HSE06 predicts that N vacancy in Li3AlN2 (Ia-3) (site 8a at 0 0 0) has a (3+/2+) defect level above the top of the valence band of 0.27 eV, a (3+/2+) defect level below the bottom of the conduction band of 3.88 eV, a (2+/1+) defect level above the top of the valence band of 0.95 eV, a (2+/1+) defect level below the bottom of the conduction band of 3.20 eV, a (1+/0) defect level above the top of the valence band of 4.00 eV and a (1+/0) defect level below the bottom of the conduction band of 0.15 eV. PBE0 gives Si on Hf's site next to Y on Hf's site in monoclinic HfO2 (P21/c) (remark: the host may rearrange around Si_Hf–Y_Hf(+1)) a (2+/1+) defect level above the top of the valence band of 0.58 eV and a (1+/0) defect level above the top of the valence band of 0.72 eV.